First-principles data

Q: What does DFT (PBEsol) give for Fe2Na2OSe2 [#139]?
A: The net moment is 1.08 μB per atom.

Task: estimate the rMGGAC result for MgZrIrMn [F-43m].
Answer: net moment 1.00 μB per atom

Q: What does HSE06 hybrid DFT give for Ga3Co4Ge [#123] (+1% uniaxial strain along [110])?
A: The net moment is 0.43 μB per atom.

Task: estimate the DFT (PBEsol) result for MnAl [Pm-3m] (-0.8% biaxial strain in the (110) plane).
Answer: net moment 0.92 μB per atom

Task: estimate the PBEsol+SOC result for Ti2Si2O7 [C2/m].
Answer: net moment 0.17 μB per atom

Q: What does MS0 give for WV2S2Se4 [Cm]?
A: The net moment is 0.19 μB per atom.

Q: What does r2SCAN+rVV10 give for gamma′-Co3Ti (remark: doubtful)?
A: The net moment is 0.69 μB per atom.

Q: What does r2SCAN+rVV10 give for Rh2Co4AlGa5 [I4/mmm]?
A: The net moment is 0.17 μB per atom.

Q: What does HSE06 hybrid DFT give for W3Ru2CN4 [#156]?
A: The net moment is 0.15 μB per atom.

Q: What does r2SCAN meta-GGA give for Cu2Zn4Ni [#139] (on the lattice of NiAu4Cu2)?
A: The net moment is 0.00 μB per atom.

Task: estimate the HSE06+D3 result for CdI2-type VI2 [P-3m1] (+3% uniaxial strain along [1-100], other dimensions held).
Answer: net moment 1.00 μB per atom

Task: estimate the DFT (PBEsol) result for GaPt2Mn [#225].
Answer: net moment 1.01 μB per atom

Q: What does HSE06 hybrid DFT give for CuZn2Au3Ni6 [#12] (remark: doubtful: the cell isn't fully relaxed)?
A: The net moment is 0.44 μB per atom.

Task: estimate the r2SCAN+rVV10 result for K2NiF2Br2 [C2/m].
Answer: net moment 0.29 μB per atom

Task: estimate the HSE06 hybrid DFT result for InZnSm2 [#123] (remark: doubtful: the cells may be in different spin or electronic states, so their differences needn't come from the stated change).
Answer: net moment 3.07 μB per atom

Task: estimate the r2SCAN+rVV10 result for VSTe [#187].
Answer: net moment 0.38 μB per atom

Q: What does r2SCAN meta-GGA give for FeIrSrGe2 [#22]?
A: The net moment is 0.52 μB per atom.

Q: What does LAK give for V2HfC [#65] (on the lattice of HfTi2C)?
A: The net moment is 0.19 μB per atom.

Task: estimate the PBEsol+SOC result for Rh2FeAl [P4/mmm].
Answer: net moment 1.03 μB per atom

Task: estimate the r2SCAN+rVV10 result for RuLaBa2O6 [#2] (+1% biaxial strain in the (100) plane, other dimensions held) (remark: not the ground state).
Answer: net moment 0.30 μB per atom

Q: What does HISS give for Ag2MnInO4 [C2/m]?
A: The net moment is 0.00 μB per atom.

Task: estimate the r2SCAN meta-GGA result for Al2Co2Ti [#139] (at 4 GPa).
Answer: net moment 0.67 μB per atom

Task: estimate the HSE06 hybrid DFT result for Au2Ni4MnMgN2 [#139] (remark: not the ground state).
Answer: net moment 0.55 μB per atom

Task: estimate the PBEsol+SOC result for Cu3FeC6N6 [#162].
Answer: net moment 0.06 μB per atom

Task: estimate the HSE06 hybrid DFT result for Cr2Sr2OSe2F2 [#139] (at 12 GPa).
Answer: net moment 0.89 μB per atom

Q: What does sX-LDA give for NiCs2F5 [#123] (-3.6% uniaxial strain along [001])?
A: The net moment is 0.00 μB per atom.

Q: What does r2SCAN+SOC give for Al3Fe4 [#139]?
A: The net moment is 1.33 μB per atom.

Task: estimate the rVV10 result for Hf2VS2Se3Te [Cm].
Answer: net moment 0.14 μB per atom

Q: What does rMS-RPBEl give for CuCo2Ti3 [#123] (+3% biaxial strain in the (001) plane, other dimensions held)?
A: The net moment is 0.17 μB per atom.

Task: estimate the DFT (PBEsol) result for NiFeAs [#189] (remark: not the ground state).
Answer: net moment 0.46 μB per atom

Q: What does r2SCAN meta-GGA give for L12 AlNi3 (+2.4% biaxial strain in the (110) plane)?
A: The net moment is 0.23 μB per atom.
In the lab, unstrained AlNi3 (L12, Pm-3m) shows a saturation moment per atom of 0.0575 μB.

Q: What does WC give for RhKF6 [#148]?
A: The net moment is 0.25 μB per atom.